First-principles data

With PBEsol, we obtain for a neutral S-on-Sn antisite in Cu2HgSnS4 (I-42m) (32-atom cell, from the pure elements) (remark: doubtful: it includes the strain energy of another functional's geometry) an E_form of 2.94 eV. With PW91, we obtain for a (100)-oriented surface of monoclinic Sc₃Ga₂N₅ (C2/m) (thickness t = 18.0 Å) an electron affinity (EA) of 3.18 eV. With PBE, we obtain for a P substitutional on O (next to 1 Ir and 2 Pt) in tetragonal IrPtO₄ (P4̄2₁m) (on 1 of 16 sublattice sites) a lattice parameter a of 4.634 Å, a length of lattice vector c of 6.487 Å, a mean dopant–neighbour distance over the 3 closest atoms of 2.134 Å and a per-atom volume change ΔV/V0 of 4.266 %. With PBEsol, we obtain for the (110) surface of NaLaS2 (I41/amd) (8.1 Å film) an average nearest-neighbor distance of 2.739 Å, a film thickness measured between the outermost atomic centers of 6.094 Å and a minimum atomic pair distance r_min of 2.720 Å. With PBEsol, we obtain for a Zn substitutional on Al in rhombohedral In₃AlO₆ (R3) (on 1 of 4 sublattice sites) (remark: doubtful: it includes the strain energy of another functional's geometry) a ΔE_sub of 5.79 eV. With SevenNet-0 (machine-learned potential), we obtain for rhombohedral Mg₂CdZn₃O₆ (R3) an isotropic aggregate VS of 2.797 km/s and a Debye temperature ΘD from the average sound velocity of 398.3 K. With r2SCAN+D3(BJ), we obtain for Bi2Sb2Se3Te3 (C2/m) a volume per atom of 30.9 Å³/atom. With PBE, we obtain for an As substitutional on Si (site 3 of 4) in monoclinic SnGe₂Si₂ (Cm) (on 1 of 12 sublattice sites) a lattice parameter a of 7.202 Å, a cell parameter along the b axis of 4.152 Å, a length of lattice vector c of 16.91 Å, a mean dopant–neighbour distance over the 4 closest atoms of 2.640 Å and a per-atom volume change ΔV/V0 of 1.053 %.